Calculated properties

When an O atom (bonded to 1 Ga and 3 Zn; 3.43 Å from the defect) at interstitial H (charge -1; as H on metal; nearest metals Zn at 1.7 Å, In at 1.9 Å, Zn at 2.6 Å, Zn at 3.4 Å and Ga at 3.4 Å) in amorphous InGaZnO4 (a-InGaZnO4) is calculated with r2SCAN meta-GGA (remark: such values missed their lab check; a learned potential made the glass; usually not the lowest form at this charge), the electric quadrupole coupling constant C_Q of the O-17 nucleus is -2.03 MHz and the η (EFG) is 0.13.